DFT results

amorphous SiO2 with 4.1 OH per nm², reaction O-H* + Hf(NMe2)4 → O-Hf(NMe2)3* + HNMe2 (Hf(NMe2)4 = tetrakis(dimethylamido)hafnium) at a full inhibitor layer of butylphosphonic acid (bound by BuPO3H2 + OH* → PC4H10O3* + H2O; 3.4 per nm²), 1.45 nm² cell, gas at 10 Pa by transition-state theory on HSE06-D3(BJ)//r2SCAN+rVV10 (remark: not checked against measurements; from a constrained structure, not a true saddle; one patch of a glass that a learned potential made; the slab has a lower form; with estimated vibrations) -> log10[k(250 °C)/s⁻¹] for the adsorbed precursor state reacting -37.6